Relaxed structures from a DFT study of an In dangling bond (backed by two As and one O) near the interface of HfO2 on In-terminated InAs(001)

They can include metastable forms and reference structures, such as a clean host or a free molecule. Learned potentials proposed many of the starting structures, and made any amorphous part.

A reaction's end (As40H2Hf42In48O95, charge +1, net moment 1 μB), relaxed in r2SCAN:
227
Lattice="12.2171 0 0 0 12.2171 0 -0.5656 0.4822 28.2393" pbc="T T T"
O 0.852 0.734 0.043
In 12.016 2.759 0.231
In 5.896 3.262 0.191
In 8.62 6.886 0.405
In 9.294 11.9 0.444
In 2.867 0.137 0.685
In 2.759 6.524 0.758
As 10.669 7.965 1.607
As 1.204 4.627 1.705
As 7.368 4.899 1.703
As 7.356 10.787 1.784
As 10.365 1.616 1.855
As 4.569 1.679 1.921
As 4.533 8.032 1.862
As 1.321 10.706 2.007
In 2.889 3.238 3.243
In 11.91 6.226 3.201
In 9.029 9.288 3.246
In 8.849 3.298 3.265
In 5.975 0.107 3.435
In 12.005 0.13 3.356
In 5.898 6.335 3.361
In 2.903 9.288 3.496
As 1.353 1.708 4.806
As 10.443 4.734 4.819
As 4.343 4.782 4.836
As 1.278 7.684 4.823
As 7.491 7.822 4.85
As 7.45 1.724 4.891
As 10.448 10.842 4.869
As 4.424 10.852 4.974
In 12.028 3.22 6.335
In 12.015 9.283 6.339
In 2.835 0.191 6.394
In 8.962 0.163 6.415
In 5.869 3.245 6.372
In 2.811 6.247 6.416
In 8.956 6.263 6.387
In 5.974 9.308 6.442
As 4.335 1.737 7.917
As 10.53 1.682 7.887
As 1.267 4.756 7.948
As 7.39 4.775 7.902
As 4.378 7.78 7.901
As 10.494 7.779 7.903
As 1.347 10.799 7.873
As 7.478 10.839 7.981
In 5.856 0.164 9.407
In 8.989 3.248 9.355
In 12.021 12.302 9.397
In 2.817 3.251 9.479
In 5.875 6.286 9.481
In 11.998 6.318 9.515
In 2.872 9.298 9.461
In 9.002 9.258 9.508
As 7.442 1.72 10.811
As 1.266 1.666 10.911
As 4.29 4.836 11.016
As 10.402 4.799 10.969
As 7.406 7.777 11.04
As 10.64 10.707 10.991
As 4.416 10.809 10.968
As 1.325 7.841 11.058
In 8.916 12.251 12.208
In 5.982 3.311 12.331
In 11.918 3.193 12.4
In 2.821 12.35 12.392
In 8.908 6.272 12.626
In 5.961 9.361 12.623
In 2.781 6.337 12.673
In -0.027 9.364 12.793
As 4.495 1.67 13.674
As 10.21 1.686 13.73
As 1.239 4.583 14.029
As 7.739 10.776 13.969
As 7.334 4.69 14.141
As 10.573 7.649 14.175
As 4.291 7.963 14.181
As 1.503 11.07 14.253
In 6.011 12.352 15.123
In 11.796 0.438 15.331
In 3.098 3.165 15.253
In 8.52 2.716 15.514
In 11.517 5.535 15.524
In 5.595 6.108 15.502
In 9.459 9.358 15.829
In 3.231 9.732 15.959
O 11.075 10.794 16.046
O 10.064 4.135 16.133
O 3.912 4.92 16.061
O 5.147 10.818 16.224
O 6.691 1.703 16.439
O 2.732 1.704 16.617
O -0.14 2.014 16.782
H 8.132 9.336 16.926
O 9.435 1.689 17.187
O 1.567 9.258 17.313
O 10.862 8.369 17.549
O 5.615 6.347 17.65
O 11.784 5.374 17.689
O 8.427 6.55 17.654
Hf -0.251 10.136 17.748
Hf 10.708 3.227 17.835
O 4.131 9.058 17.815
Hf 1.456 1.701 18.029
Hf 3.863 5.305 18.075
Hf 5.682 10.372 18.182
Hf 5.84 1.828 18.276
O 4.695 3.373 18.294
O 0.782 11.948 18.281
O 2.276 3.926 18.549
Hf 10.231 6.721 18.505
O 7.53 11.405 18.53
O 4.907 12.297 18.49
O 10.115 10.893 18.615
O 2.289 6.549 18.697
Hf 9.081 0.499 18.807
Hf 7.073 6.813 19.003
O 6.903 8.891 19.017
Hf 2.579 8.682 19.09
O 0.109 3.093 19.204
O 9.747 4.606 19.152
O 7.557 2.04 19.265
Hf 0.764 5.168 19.444
O 10.029 2.133 19.645
O 2.596 1.299 19.682
O 0.46 9.62 19.679
Hf 8.635 9.966 19.732
O 2.894 10.605 19.747
O 9.023 7.785 19.863
O 4.36 5.126 20.048
O 11.756 6.878 19.966
O 7.23 5.08 20.078
Hf 3.469 3.231 20.233
O 4.335 7.919 20.183
O 5.33 10.467 20.241
Hf 8.466 3.511 20.326
O 5.049 1.911 20.417
Hf 1.22 11.505 20.415
Hf 4.234 12.14 20.456
O 11.726 12.53 20.567
O 8.995 11.857 20.748
O 2.138 4.919 20.991
Hf 11.537 2.381 21.107
O 1.838 7.866 21.116
O 10.222 9.542 21.242
Hf -0.06 8.421 21.274
O -0.294 4.55 21.385
Hf 3.461 6.519 21.418
O 6.877 7.31 21.471
Hf 5.614 8.914 21.493
O 7.672 9.774 21.698
O 1.23 2.532 21.823
O 2.646 12.175 21.83
O 5.803 12.362 21.895
O 9.724 3.239 21.993
O 6.975 3.296 22.029
O 8.878 5.858 22.041
Hf 8.874 7.962 22.016
Hf 10.568 11.518 22.087
O 0.402 10.462 22.169
O 3.729 2.928 22.275
Hf 6.901 5.314 22.332
O 4.996 5.618 22.516
Hf 5.509 1.977 22.591
O 10.855 7.449 22.649
O 11.193 1.17 22.712
Hf 10.563 5.106 22.807
O 4.225 8.069 22.773
Hf 1.417 4.475 22.887
Hf 7.152 11.42 23.149
Hf 2.319 1.464 23.22
O 5.583 10.119 23.225
O 2.732 5.887 23.322
O 9.034 12.269 23.413
O 0.088 5.65 23.832
Hf 9.835 1.959 23.974
O 8.603 8.066 23.977
O 10.84 10.631 24.045
O 4.082 1.067 24.096
O 6.695 1.072 24.082
O 11.105 3.521 24.124
O 1.889 3.168 24.324
O 6.858 5.359 24.347
O 1.024 0.434 24.356
Hf 4.531 6.151 24.434
Hf 0.726 10.599 24.371
Hf 4.266 9.265 24.549
O 9.831 5.746 24.679
O 0.386 8.594 24.692
O 2.745 10.588 24.713
Hf 10.594 7.837 24.806
O 8.387 3.039 24.88
O 7.758 10.545 24.953
O 5.763 7.826 25.061
O 3.196 7.66 25.258
O 4.142 4.548 25.436
O 10.631 0.962 25.526
Hf 11.591 4.82 25.713
Hf 7.476 8.597 25.717
Hf 9.609 11.214 25.651
Hf 7.004 1.835 25.94
Hf 8.257 4.886 25.878
O 9.711 9.144 26.044
O 5.06 10.451 26.041
Hf 3.921 12.259 25.987
Hf 1.356 7.381 26.095
O 1.379 5.349 26.182
Hf 0.33 1.01 26.29
Hf 2.537 3.675 26.294
O 11.532 6.829 26.252
O 0.215 11.116 26.319
O 2.425 1.439 26.526
O 8.213 0.498 26.642
O 0.273 3.132 26.568
O 8.101 6.77 26.609
O 5.277 1.28 26.688
O 6.911 3.654 26.962
O 10.036 4.343 26.965
H 2.906 6.721 27.41
O 1.02 8.458 27.742
O 6.93 8.913 27.662
O 10.081 11.185 27.67
O 3.512 11.486 27.848
O 3.364 4.063 28.003
In -0.405 10.019 28.16
In 5.179 10.11 28.202

A reaction's end (As40H2Hf42In48O95, charge +1, net moment 1 μB), relaxed in r2SCAN:
227
Lattice="12.2171 0 0 0 12.2171 0 -0.5656 0.4822 28.2393" pbc="T T T"
O 0.908 0.726 0.041
In 5.916 3.243 0.213
In 12.057 2.749 0.25
In 8.626 6.867 0.411
In 9.302 11.883 0.456
In 2.866 0.077 0.768
In 2.767 6.511 0.765
As 10.669 7.949 1.611
As 1.212 4.62 1.714
As 7.379 4.883 1.71
As 10.376 1.607 1.844
As 7.361 10.775 1.789
As 4.565 1.666 1.928
As 4.533 8.022 1.868
As 1.296 10.664 2.046
In 11.899 6.208 3.208
In 9.02 9.263 3.249
In 2.889 3.225 3.253
In 8.855 3.275 3.271
In 5.965 0.092 3.437
In 11.991 0.119 3.373
In 5.896 6.318 3.364
In 2.893 9.251 3.519
As 1.345 1.695 4.81
As 10.436 4.714 4.827
As 4.335 4.771 4.84
As 1.258 7.656 4.839
As 7.439 1.708 4.889
As 7.481 7.804 4.858
As 10.428 10.824 4.869
As 4.412 10.835 4.977
In 12.015 3.196 6.336
In 11.985 9.26 6.331
In 8.937 0.142 6.403
In 2.817 0.167 6.387
In 5.85 3.223 6.36
In 2.791 6.22 6.414
In 8.934 6.234 6.384
In 5.955 9.292 6.434
As 4.315 1.715 7.916
As 10.495 1.663 7.88
As 7.365 4.745 7.906
As 4.358 7.763 7.895
As 10.464 7.759 7.905
As 1.31 10.784 7.863
As 1.253 4.729 7.956
As 7.456 10.823 7.983
In 8.948 3.211 9.345
In 2.836 9.278 9.421
In 11.965 12.271 9.37
In 5.838 12.368 9.389
In 2.792 3.219 9.468
In 5.848 6.267 9.456
In 11.968 6.29 9.489
In 8.964 9.232 9.496
As 7.429 1.668 10.839
As 1.196 1.646 10.885
As 4.361 10.808 10.94
As 4.289 4.794 11.011
As 10.356 4.782 10.95
As 1.294 7.824 11.032
As 7.358 7.762 11.047
As 10.608 10.67 10.995
In 8.902 12.191 12.232
In 6.037 3.332 12.323
In 2.728 12.312 12.333
In 11.833 3.152 12.366
In 2.743 6.304 12.6
In 8.901 6.28 12.603
In 5.839 9.322 12.573
In -0.065 9.318 12.777
As 4.331 1.785 13.546
As 10.149 1.656 13.761
As 1.105 4.637 13.975
As 7.696 10.615 13.957
As 7.349 4.682 14.164
As 10.501 7.673 14.198
As 4.238 7.899 14.166
As 1.489 11.031 14.236
H 6.918 11.693 14.673
In 2.946 3.282 15.154
In 11.811 0.429 15.287
In 8.459 2.687 15.544
In 11.43 5.568 15.504
In 5.578 6.075 15.476
In 4.842 0.665 15.755
In 9.404 9.398 15.947
In 3.199 9.632 15.932
O 10.06 4.105 16.137
O 3.897 4.899 16.077
O 11.114 10.817 16.069
O 4.978 10.907 16.239
O 6.532 1.781 16.535
O 2.954 1.663 16.571
O -0.041 2.029 16.744
O 9.436 1.697 17.198
O 1.586 9.243 17.323
O 5.644 6.33 17.629
O 8.473 6.552 17.634
O 10.875 8.399 17.577
O 11.81 5.383 17.669
Hf -0.22 10.152 17.745
Hf 10.757 3.218 17.814
O 4.174 9.033 17.808
Hf 1.546 1.701 17.992
Hf 3.892 5.309 18.087
Hf 5.694 10.383 18.166
O 0.85 11.985 18.269
Hf 5.914 1.909 18.445
O 4.713 3.402 18.378
O 2.303 3.928 18.524
Hf 10.266 6.724 18.513
O 7.57 11.424 18.52
O 4.961 12.357 18.482
O 10.153 10.897 18.626
O 2.316 6.555 18.7
Hf 9.129 0.503 18.834
O 6.998 8.916 18.838
Hf 7.106 6.821 18.966
O 9.819 4.621 19.147
Hf 2.618 8.684 19.095
O 0.172 3.065 19.179
O 7.645 2.052 19.366
Hf 0.787 5.168 19.421
O 10.094 2.154 19.635
O 2.648 1.314 19.653
O 0.501 9.642 19.681
Hf 8.659 9.974 19.73
O 2.942 10.623 19.73
O 9.038 7.788 19.855
O 7.263 5.088 20.043
O 11.795 6.886 19.962
O 4.368 5.149 20.073
O 4.375 7.937 20.186
O 5.388 10.462 20.203
Hf 3.463 3.255 20.274
Hf 8.546 3.566 20.351
Hf 1.257 11.51 20.42
O 5.056 1.921 20.472
Hf 4.27 12.138 20.463
O 11.762 12.523 20.553
O 9.031 11.861 20.754
O 2.149 4.943 20.983
Hf 11.591 2.379 21.096
O 1.873 7.896 21.106
O 10.251 9.543 21.235
Hf -0.032 8.436 21.275
O -0.267 4.537 21.372
Hf 3.479 6.539 21.425
O 6.896 7.326 21.45
Hf 5.632 8.922 21.518
O 7.693 9.774 21.676
O 1.305 2.537 21.781
O 2.689 12.189 21.817
O 5.832 12.361 21.895
O 9.77 3.237 22
O 6.993 3.317 22.039
O 8.904 5.84 22.006
Hf 8.901 7.96 22.006
Hf 10.604 11.521 22.093
O 0.435 10.467 22.166
O 3.765 2.972 22.308
Hf 6.919 5.324 22.34
O 5.021 5.656 22.521
Hf 5.532 1.983 22.614
O 10.879 7.445 22.633
O 11.239 1.175 22.7
Hf 10.593 5.108 22.806
O 4.234 8.096 22.777
Hf 1.443 4.487 22.884
Hf 2.347 1.474 23.235
O 5.614 10.129 23.235
Hf 7.186 11.432 23.164
O 2.751 5.902 23.318
O 9.068 12.281 23.402
O 0.112 5.659 23.822
Hf 9.878 1.96 23.978
O 8.624 8.063 23.961
O 10.866 10.632 24.038
O 4.113 1.07 24.084
O 6.723 1.066 24.088
O 11.145 3.524 24.119
O 1.045 0.429 24.341
O 1.89 3.172 24.313
O 6.884 5.36 24.342
Hf 4.552 6.158 24.443
Hf 0.75 10.598 24.387
Hf 4.293 9.275 24.568
O 9.854 5.743 24.665
O 0.41 8.588 24.681
O 2.771 10.596 24.72
Hf 10.618 7.834 24.799
O 8.419 3.031 24.874
O 7.793 10.546 24.952
O 5.792 7.829 25.054
O 3.223 7.665 25.264
O 4.162 4.538 25.411
O 10.668 0.96 25.525
Hf 11.613 4.817 25.714
Hf 7.506 8.595 25.725
Hf 9.645 11.217 25.664
Hf 7.04 1.834 25.948
Hf 8.286 4.879 25.886
O 9.736 9.139 26.034
Hf 3.943 12.267 26.008
Hf 1.377 7.378 26.098
O 5.082 10.452 26.058
O 1.4 5.347 26.171
O 11.552 6.827 26.245
Hf 0.374 1.012 26.297
Hf 2.563 3.674 26.293
O 0.229 11.113 26.318
O 2.453 1.458 26.468
O 8.248 0.494 26.642
O 0.291 3.131 26.573
O 8.128 6.766 26.602
O 5.309 1.281 26.69
O 6.94 3.651 26.962
O 10.054 4.346 26.954
H 2.908 6.718 27.411
O 1.032 8.455 27.738
O 6.944 8.899 27.657
O 10.099 11.175 27.674
O 3.513 11.496 27.85
O 3.398 4.078 27.985
In -0.397 10.003 28.178
In 5.19 10.099 28.22

A reaction's end (As40H2Hf42In48O95, charge +1, net moment 1 μB), relaxed in HSE06:
227
Lattice="12.2171 0 0 0 12.2171 0 -0.5656 0.4822 28.2393" pbc="T T T"
O 0.879 0.745 0.045
In 12.027 2.767 0.237
In 5.904 3.292 0.21
In 8.614 6.893 0.408
In 9.303 11.889 0.451
In 2.87 0.134 0.712
In 2.733 6.545 0.775
As 10.656 7.971 1.626
As 1.203 4.632 1.728
As 7.376 4.908 1.724
As 7.359 10.788 1.793
As 10.376 1.612 1.854
As 4.567 1.694 1.925
As 4.524 8.037 1.871
As 1.32 10.717 2.032
In 11.898 6.231 3.212
In 2.888 3.24 3.261
In 8.858 3.29 3.268
In 9.02 9.286 3.262
In 5.97 0.116 3.432
In 12 0.137 3.375
In 5.89 6.34 3.368
In 2.9 9.289 3.509
As 1.352 1.71 4.819
As 10.44 4.731 4.826
As 4.343 4.785 4.845
As 1.274 7.686 4.83
As 7.451 1.722 4.89
As 7.482 7.821 4.859
As 10.444 10.841 4.876
As 4.425 10.856 4.975
In 12.025 3.22 6.343
In 12.012 9.285 6.344
In 2.837 0.19 6.398
In 8.959 0.163 6.418
In 5.872 3.244 6.372
In 2.808 6.249 6.42
In 8.952 6.262 6.388
In 5.968 9.311 6.444
As 4.339 1.736 7.916
As 10.526 1.682 7.889
As 1.268 4.755 7.949
As 7.39 4.772 7.902
As 4.377 7.781 7.901
As 10.491 7.777 7.901
As 1.345 10.801 7.872
As 7.475 10.838 7.98
In 5.857 0.162 9.407
In 8.986 3.247 9.357
In 12.018 12.303 9.396
In 2.819 3.249 9.476
In 5.875 6.284 9.477
In 11.994 6.313 9.51
In 2.871 9.301 9.455
In 9.001 9.258 9.504
As 7.442 1.717 10.809
As 1.267 1.664 10.905
As 4.292 4.833 11.01
As 10.401 4.797 10.966
As 1.325 7.84 11.042
As 7.407 7.775 11.034
As 10.635 10.708 10.984
As 4.413 10.809 10.962
In 8.913 12.25 12.206
In 5.977 3.302 12.327
In 11.918 3.19 12.391
In 2.819 12.349 12.386
In 8.906 6.27 12.62
In 5.959 9.357 12.611
In 2.783 6.344 12.655
In -0.026 9.358 12.774
As 4.49 1.666 13.669
As 10.215 1.68 13.723
As 1.242 4.591 14.005
As 7.728 10.776 13.958
As 7.332 4.684 14.129
As 10.58 7.645 14.16
As 4.296 7.956 14.171
As 1.502 11.055 14.236
In 6.004 12.349 15.121
In 3.092 3.171 15.233
In 11.804 0.428 15.314
In 8.53 2.722 15.501
In 11.529 5.534 15.511
In 5.588 6.095 15.491
In 9.478 9.365 15.803
In 3.235 9.723 15.954
O 11.085 10.793 16.04
O 10.088 4.13 16.109
O 3.916 4.909 16.055
O 5.134 10.826 16.222
O 6.683 1.696 16.428
O 2.7 1.729 16.596
O -0.156 1.975 16.79
H 8.153 9.335 16.896
O 9.414 1.716 17.185
O 1.574 9.272 17.309
O 10.872 8.372 17.548
O 5.626 6.336 17.633
O 8.439 6.554 17.65
O 11.786 5.382 17.678
Hf -0.249 10.138 17.747
Hf 10.709 3.231 17.823
O 4.13 9.062 17.808
Hf 1.452 1.701 18.028
Hf 3.87 5.302 18.068
Hf 5.68 10.374 18.18
Hf 5.845 1.826 18.27
O 4.699 3.372 18.302
O 0.789 11.946 18.298
O 2.283 3.931 18.549
Hf 10.239 6.725 18.498
O 7.535 11.403 18.523
O 4.916 12.299 18.492
O 10.115 10.899 18.602
O 2.297 6.549 18.686
Hf 9.079 0.503 18.798
Hf 7.085 6.819 18.99
O 6.911 8.894 18.992
O 9.746 4.6 19.134
Hf 2.583 8.686 19.087
O 0.11 3.099 19.193
O 7.56 2.04 19.258
Hf 0.775 5.172 19.435
O 10.032 2.132 19.637
O 2.607 1.313 19.673
O 0.465 9.618 19.675
Hf 8.636 9.972 19.726
O 2.898 10.605 19.755
O 9.021 7.788 19.858
O 4.358 5.136 20.04
O 11.755 6.872 19.961
O 7.242 5.09 20.076
Hf 3.485 3.233 20.221
O 4.329 7.931 20.189
O 5.337 10.469 20.238
Hf 8.468 3.514 20.315
O 5.058 1.905 20.415
Hf 1.22 11.5 20.415
Hf 4.237 12.142 20.454
O 11.736 12.533 20.583
O 9.007 11.855 20.73
O 2.141 4.911 20.983
Hf 11.534 2.384 21.103
O 1.832 7.861 21.101
O 10.218 9.54 21.236
Hf -0.064 8.423 21.267
O -0.292 4.547 21.387
Hf 3.46 6.521 21.415
O 6.875 7.318 21.468
Hf 5.611 8.919 21.498
O 7.668 9.776 21.695
O 1.213 2.531 21.843
O 2.642 12.183 21.82
O 5.795 12.359 21.907
O 6.969 3.302 22.019
O 9.722 3.251 21.979
O 8.876 5.867 22.046
Hf 8.87 7.966 22.011
Hf 10.565 11.518 22.085
O 0.392 10.453 22.168
O 3.726 2.909 22.263
Hf 6.9 5.319 22.326
O 4.996 5.623 22.515
Hf 5.51 1.974 22.593
O 10.854 7.457 22.65
O 11.163 1.177 22.703
Hf 10.557 5.103 22.807
O 4.223 8.067 22.778
Hf 1.414 4.471 22.876
Hf 2.321 1.464 23.222
O 5.578 10.112 23.231
Hf 7.139 11.419 23.17
O 2.726 5.893 23.304
O 9.024 12.257 23.41
O 0.08 5.634 23.826
Hf 9.828 1.951 23.983
O 8.602 8.071 23.973
O 4.082 1.067 24.097
O 6.697 1.076 24.085
O 11.078 3.522 24.127
O 10.838 10.634 24.051
O 1.887 3.172 24.32
O 6.869 5.354 24.34
O 1.018 0.434 24.355
Hf 4.515 6.162 24.424
Hf 0.717 10.604 24.382
Hf 4.258 9.263 24.557
O 9.829 5.749 24.68
O 0.377 8.6 24.707
O 2.739 10.59 24.713
Hf 10.587 7.839 24.802
O 8.382 3.029 24.898
O 7.747 10.543 24.968
O 5.753 7.828 25.062
O 3.184 7.661 25.264
O 4.13 4.561 25.421
O 10.63 0.952 25.524
Hf 11.583 4.821 25.71
Hf 7.476 8.586 25.72
Hf 9.603 11.208 25.659
Hf 8.253 4.882 25.876
Hf 7.002 1.828 25.955
O 9.691 9.139 26.039
Hf 3.906 12.258 25.995
Hf 1.342 7.384 26.108
O 5.031 10.441 26.059
O 1.371 5.353 26.183
O 11.53 6.829 26.243
Hf 0.337 1.018 26.293
Hf 2.539 3.686 26.288
O 0.225 11.124 26.329
O 2.423 1.45 26.505
O 0.265 3.137 26.575
O 8.089 6.762 26.623
O 8.219 0.497 26.66
O 5.282 1.253 26.683
O 6.902 3.646 26.972
O 10.036 4.348 26.966
H 2.88 6.723 27.431
O 6.918 8.906 27.664
O 10.085 11.174 27.677
O 0.993 8.458 27.759
O 3.51 11.502 27.865
O 3.389 4.06 27.986
In -0.392 10.043 28.181
In 5.179 10.117 28.209

A reaction's end (As40H2Hf42In48O95, charge +1, net moment 1 μB), relaxed in HSE06:
227
Lattice="12.2171 0 0 0 12.2171 0 -0.5656 0.4822 28.2393" pbc="T T T"
O 0.934 0.736 0.044
In 5.917 3.276 0.231
In 12.077 2.752 0.265
In 8.618 6.875 0.414
In 9.309 11.874 0.466
In 2.868 0.078 0.794
In 2.741 6.531 0.78
As 10.654 7.952 1.63
As 1.212 4.625 1.74
As 7.384 4.893 1.73
As 10.387 1.603 1.845
As 7.361 10.776 1.798
As 4.563 1.681 1.934
As 4.524 8.025 1.875
As 1.294 10.676 2.067
In 11.887 6.212 3.219
In 2.888 3.224 3.274
In 8.862 3.27 3.275
In 9.009 9.261 3.265
In 5.961 0.101 3.434
In 11.985 0.124 3.392
In 5.887 6.322 3.371
In 2.891 9.254 3.53
As 1.343 1.695 4.824
As 10.434 4.711 4.834
As 1.256 7.658 4.844
As 7.441 1.706 4.888
As 4.336 4.771 4.851
As 7.473 7.801 4.866
As 10.425 10.821 4.876
As 4.414 10.839 4.976
In 12.013 3.196 6.343
In 11.985 9.259 6.335
In 8.934 0.14 6.404
In 2.821 0.165 6.391
In 5.855 3.22 6.36
In 2.789 6.222 6.416
In 8.931 6.232 6.385
In 5.949 9.294 6.435
As 4.322 1.71 7.915
As 10.492 1.66 7.879
As 7.368 4.739 7.905
As 4.358 7.761 7.894
As 10.463 7.754 7.902
As 1.312 10.783 7.861
As 1.256 4.727 7.955
As 7.454 10.819 7.981
In 8.947 3.205 9.345
In 5.849 6.26 9.448
In 2.838 9.278 9.414
In 11.966 12.27 9.362
In 5.84 12.362 9.388
In 2.797 3.216 9.461
In 11.967 6.284 9.482
In 8.964 9.229 9.488
As 7.431 1.661 10.838
As 1.201 1.641 10.872
As 10.36 4.773 10.944
As 4.363 10.801 10.935
As 4.293 4.79 11.005
As 1.298 7.818 11.017
As 7.363 7.75 11.035
As 10.606 10.669 10.982
In 8.902 12.185 12.226
In 6.029 3.315 12.315
In 2.724 12.303 12.319
In 11.843 3.147 12.351
In 2.749 6.307 12.587
In 8.902 6.268 12.592
In 5.842 9.306 12.556
In -0.063 9.31 12.749
As 4.316 1.78 13.533
As 10.165 1.646 13.745
As 7.7 10.596 13.934
As 1.118 4.633 13.954
As 7.34 4.674 14.149
As 10.519 7.656 14.173
As 4.243 7.895 14.16
As 1.485 11.015 14.214
H 6.92 11.659 14.669
In 2.952 3.283 15.144
In 11.824 0.421 15.27
In 8.494 2.708 15.516
In 11.457 5.566 15.49
In 5.572 6.064 15.471
In 4.835 0.667 15.737
In 9.431 9.394 15.904
In 3.196 9.63 15.93
O 10.09 4.109 16.11
O 3.9 4.892 16.072
O 11.129 10.821 16.059
O 4.95 10.921 16.242
O 6.495 1.771 16.529
O 2.944 1.674 16.558
O -0.048 2.002 16.745
O 9.412 1.73 17.188
O 1.588 9.259 17.319
O 5.649 6.324 17.615
O 8.476 6.562 17.627
O 10.876 8.404 17.571
O 11.808 5.392 17.66
Hf -0.227 10.155 17.744
Hf 10.757 3.225 17.802
O 4.166 9.04 17.803
Hf 1.545 1.702 17.99
Hf 3.892 5.311 18.082
Hf 5.681 10.39 18.169
O 0.852 11.988 18.285
Hf 5.904 1.905 18.438
O 4.711 3.406 18.392
O 2.304 3.934 18.523
Hf 10.267 6.729 18.503
O 7.564 11.426 18.512
O 4.955 12.354 18.495
O 10.141 10.904 18.605
O 2.316 6.558 18.69
Hf 9.117 0.51 18.817
O 6.993 8.923 18.826
Hf 7.111 6.831 18.956
O 9.811 4.617 19.125
Hf 2.614 8.691 19.094
O 0.168 3.074 19.169
O 7.64 2.055 19.349
Hf 0.791 5.174 19.415
O 10.091 2.154 19.62
O 2.65 1.333 19.651
O 0.499 9.642 19.676
Hf 8.651 9.983 19.723
O 2.938 10.624 19.744
O 9.029 7.793 19.848
O 7.27 5.1 20.04
O 11.785 6.883 19.955
O 4.359 5.165 20.066
O 4.359 7.952 20.195
O 5.385 10.465 20.206
Hf 3.474 3.261 20.263
Hf 8.54 3.569 20.334
Hf 1.248 11.508 20.421
O 5.057 1.916 20.472
Hf 4.265 12.141 20.469
O 11.763 12.528 20.568
O 9.037 11.862 20.728
O 2.147 4.934 20.977
Hf 11.58 2.383 21.091
O 1.857 7.89 21.093
O 10.239 9.543 21.228
Hf -0.045 8.44 21.267
O -0.271 4.539 21.374
Hf 3.47 6.543 21.424
O 6.888 7.334 21.449
Hf 5.624 8.927 21.525
O 7.683 9.779 21.675
O 1.275 2.537 21.806
O 2.673 12.199 21.812
O 5.816 12.36 21.912
O 9.761 3.25 21.982
O 6.982 3.323 22.029
O 8.895 5.852 22.012
Hf 8.889 7.966 22.001
Hf 10.592 11.523 22.09
O 0.417 10.459 22.164
O 3.753 2.953 22.298
Hf 6.911 5.329 22.333
O 5.013 5.66 22.519
Hf 5.526 1.983 22.617
O 10.871 7.455 22.633
O 11.201 1.182 22.691
Hf 10.58 5.107 22.805
O 4.226 8.092 22.783
Hf 1.432 4.484 22.875
Hf 2.341 1.477 23.24
O 5.601 10.121 23.244
Hf 7.164 11.432 23.191
O 2.738 5.906 23.303
O 9.048 12.272 23.392
O 0.096 5.644 23.817
Hf 9.862 1.952 23.985
O 8.617 8.071 23.957
O 10.856 10.639 24.043
O 4.106 1.072 24.086
O 6.717 1.071 24.096
O 11.108 3.526 24.122
O 1.029 0.431 24.341
O 1.879 3.179 24.312
O 6.885 5.357 24.334
Hf 4.531 6.168 24.433
Hf 0.733 10.604 24.396
Hf 4.276 9.272 24.576
O 9.844 5.749 24.665
O 0.393 8.595 24.697
O 2.756 10.598 24.721
Hf 10.605 7.836 24.795
O 8.405 3.022 24.891
O 7.777 10.548 24.971
O 5.775 7.832 25.058
O 3.203 7.665 25.271
O 4.142 4.552 25.399
O 10.658 0.95 25.522
Hf 11.594 4.818 25.713
Hf 7.498 8.584 25.729
Hf 9.635 11.21 25.676
Hf 8.275 4.876 25.885
Hf 7.032 1.828 25.967
O 9.711 9.133 26.031
Hf 3.923 12.266 26.016
Hf 1.356 7.381 26.111
O 5.047 10.442 26.076
O 1.382 5.349 26.175
O 11.543 6.827 26.236
Hf 0.371 1.019 26.299
Hf 2.558 3.686 26.287
O 0.227 11.122 26.327
O 2.443 1.469 26.445
O 0.272 3.134 26.582
O 8.108 6.76 26.615
O 8.249 0.493 26.663
O 5.307 1.257 26.686
O 6.925 3.644 26.971
O 10.041 4.355 26.952
H 2.877 6.717 27.427
O 6.929 8.894 27.66
O 10.099 11.163 27.684
O 1.001 8.453 27.755
O 3.507 11.513 27.867
O 3.414 4.07 27.971
In -0.39 10.021 28.202
In 5.187 10.107 28.228
